First-principles data

LAK on r2SCAN geometries predicts that an In atom (neighbours O at 2.13, 2.14, 2.15, 2.27 and 2.28 Å; H at 1.90 Å; nearest metal Ga at 3.12 Å; 1.9 Å from the defect) at interstitial H (charge -1; as H on metal; nearest metals In at 1.9 Å, Zn at 1.9 Å, Zn at 2.5 Å, In at 3.2 Å and In at 3.3 Å) in a-InGaZnO4 (cooling rate 3 K/ps) (remark: such values missed their lab check, which had only other elements; a learned potential made the glass; usually not the lowest form at this charge; includes a lasting rearrangement of the glass) has a ¹¹⁵In C_Q of 102 MHz and an EFG asymmetry parameter η of 0.77.

transition-state theory on HSE06-D3(BJ)//r2SCAN+rVV10 predicts that the reaction O-H* + MoO2Cl2 → O-MoO2Cl* + HCl at a full inhibitor layer of 1,3-dimethylimidazol-2-ylidene (bound by IMe + H* → C5H9N2*; 0.7 per nm²) on amorphous SiO2 with 4.1×10¹⁴ OH/cm² (1.45 nm² surface unit cell, gas-phase pressure of 10 Pa) (remark: not checked against measurements; includes a rearrangement of the surface; one patch of a glass that a learned potential made; the slab has a lower form; with estimated vibrations) has a log10 of the net turnover frequency in s⁻¹ at 250 °C, neglecting competing reactions of 0.9, a log10 of the net turnover frequency in s⁻¹ at 400 °C, neglecting competing reactions of 1.9 and a log10 of the net turnover frequency in s⁻¹ at 550 °C, neglecting competing reactions of 1.5.